crystal & space group & system & functional & remark & ²⁹Si a_iso [MHz] & silicon-29 dipolar hyperfine coupling constant (A∥ − A_iso)/2 [MHz] \\
\hline
4H-SiC & #186 & defect pair of Si-site Mg and Si-site Ga, 4H polytype, charge 0, spin 3/2, on the hexagonal site of Si and the quasi-cubic site of Si, about Cs symmetry, nucleus: Si with 4 C at 1.86 to 1.88 Å, 3.89 Å from the atom with the most spin, mean of 2 alike & DD-PBE0 on HSE06 geometries & the isotropic part lacks core polarization & 8.19 & -0.35 \\
diamond cubic Si & #227 & defect pair of Ge on a lattice site and Au on a lattice site, charge 0, spin 3/2, about C3v symmetry, nucleus: Si with 4 Si at 2.35 to 2.36 Å, 6.02 Å from the atom with the most spin, mean of 3 alike & PBEsol on HSE06 geometries & the ground state is unsure; the isotropic part lacks core polarization & -6.93 & -1.40 \\
β-Si3N4 & - & defect pair of a N vacancy and Si-site Hf, charge -2, spin 1/2, on the N site with 3 Si at a mean 1.74 Å, about Cs symmetry, nucleus: Si with 4 N at 1.68 to 1.75 Å, 3.03 Å from the atom with the most spin, mean of 2 alike & HSE & the isotropic part lacks core polarization & -9.51 & -0.58 \\